Calculated properties

* YScSi2O7 (P2/c, No. 13): r2SCAN meta-GGA K_0 161 GPa
* CoSn3 (I4_1/acd, No. 142): r2SCAN meta-GGA K_0 53 GPa
* Fe2Pt (I4/mmm, No. 139): r2SCAN meta-GGA K_0 195 GPa
* NaMgVO4 (Cmcm, No. 63): r2SCAN meta-GGA K_0 96 GPa
* NaLi2Sb (Fm-3m): r²SCAN+rVV10 K_0 32 GPa
* K2Cu(CO3)2 (Fdd2): r²SCAN+U K_0 39 GPa
* Nb2CoB2 (P4/mbm, No. 127): r2SCAN meta-GGA K_0 255 GPa
* K2Ni3F8 (C2/m, No. 12): r²SCAN+U K_0 52 GPa
* RuIrO4 (Cmmm): r2SCAN meta-GGA K_0 285 GPa
* η-Ti4Ni2O: r2SCAN meta-GGA K_0 170 GPa
* La3MnFeSe7 (P6_3, No. 173): r2SCAN meta-GGA K_0 49 GPa
* CaBe2P2 (P-3m1, No. 164): r2SCAN meta-GGA K_0 85 GPa
* BaCoO2 (P3_121, No. 152): r²SCAN+U K_0 91 GPa
* Rb2AlH4F (P4/mmm): r2SCAN meta-GGA K_0 23 GPa
* Zr4C3N (R-3m, No. 166): r2SCAN meta-GGA K_0 237 GPa
* FeAlSi (I4mm): r2SCAN meta-GGA K_0 164 GPa
* Y2Se3 (Fddd, No. 70): r²SCAN+rVV10 K_0 46 GPa
* Sb2Si3O9 (P6_3/m, No. 176): r²SCAN+rVV10 K_0 51 GPa
* Sr(H2PO2)2 (C2/c, No. 15): r2SCAN meta-GGA K_0 16 GPa
* Mn2ZnN (Cmcm, No. 63): r2SCAN meta-GGA K_0 102 GPa
* Cu2SnSeS2 (Cmc2_1, No. 36): r²SCAN+rVV10 K_0 73 GPa
* Zr4WC4 (I4/m, No. 87): r2SCAN meta-GGA K_0 211 GPa
* TmMn6Ga2Sn4 (P6/mmm, No. 191): r2SCAN meta-GGA K_0 68 GPa
* Ni4AlGe3 (R3, No. 146): r2SCAN meta-GGA K_0 161 GPa
* RbMnVO4 (P63): r²SCAN+rVV10 K_0 37 GPa
* inverse perovskite Eu3PbO: r2SCAN meta-GGA K_0 53 GPa
* Sr2CuNiN2 (P2_1/m, No. 11): r2SCAN meta-GGA K_0 74 GPa
* AgCdAlTe3 (Cm, No. 8): r²SCAN+rVV10 K_0 47 GPa
* HfZrN (P3m1, No. 156), ISPIN = 1: r2SCAN meta-GGA K_0 171 GPa
* KAlH4 (P4/mmm, No. 123): r2SCAN meta-GGA K_0 36 GPa
* K2WO4 (C2/m, No. 12): r2SCAN meta-GGA K_0 33 GPa
* KTeF5 (Pbcm, No. 57): r2SCAN meta-GGA K_0 15 GPa